Zn2TeO5 (C2/c) was studied in r2SCAN meta-GGA, where its root-mean-square displacement of Zn along one axis at 298 K equals 0.089 Å, its root-mean-square displacement of Te along one axis at 298 K equals 0.061 Å and its root-mean-square displacement of O along one axis at 298 K equals 0.086 Å.

Within r2SCAN meta-GGA, cubic Cs3P6N11 (P4132) is found to have a root-mean-square displacement of Cs along one axis at 298 K of 0.121 Å, a root-mean-square displacement of P along one axis at 298 K of 0.060 Å and a root-mean-square displacement of N along one axis at 298 K of 0.076 Å.

Ba2ZnSb2 (Cmc21) was studied in r²SCAN+rVV10, where its root-mean-square displacement of Ba along one axis at 298 K equals 0.120 Å, its root-mean-square displacement of Zn along one axis at 298 K equals 0.138 Å and its root-mean-square displacement of Sb along one axis at 298 K equals 0.109 Å.

Within r²SCAN+U, trirutile cobalt tantalate is found to have a root-mean-square displacement of Co along one axis at 298 K of 0.071 Å, a root-mean-square displacement of Ta along one axis at 298 K of 0.075 Å and a root-mean-square displacement of O along one axis at 298 K of 0.076 Å.

Within r2SCAN meta-GGA, BiCuZrS4 (Imma) is found to have a root-mean-square displacement of Bi along one axis at 298 K of 0.103 Å, a root-mean-square displacement of Cu along one axis at 298 K of 0.126 Å, a root-mean-square displacement of Zr along one axis at 298 K of 0.092 Å and a root-mean-square displacement of S along one axis at 298 K of 0.092 Å.

orthorhombic FrNiAlF6 (Imma) was studied in r²SCAN+U, where its root-mean-square displacement of Fr along one axis at 298 K equals 0.134 Å, its root-mean-square displacement of Ni along one axis at 298 K equals 0.077 Å, its root-mean-square displacement of Al along one axis at 298 K equals 0.074 Å and its root-mean-square displacement of F along one axis at 298 K equals 0.109 Å.

tetragonal Ag2MgSiTe4 (I-42m) was studied in r²SCAN+rVV10, where its root-mean-square displacement of Ag along one axis at 298 K equals 0.187 Å, its root-mean-square displacement of Mg along one axis at 298 K equals 0.154 Å, its root-mean-square displacement of Si along one axis at 298 K equals 0.116 Å and its root-mean-square displacement of Te along one axis at 298 K equals 0.138 Å.

Within r²SCAN+rVV10, Ag2GaAlTe4 (I-4) is found to have a root-mean-square displacement of Ag along one axis at 298 K of 0.171 Å, a root-mean-square displacement of Ga along one axis at 298 K of 0.122 Å, a root-mean-square displacement of Al along one axis at 298 K of 0.120 Å and a root-mean-square displacement of Te along one axis at 298 K of 0.125 Å.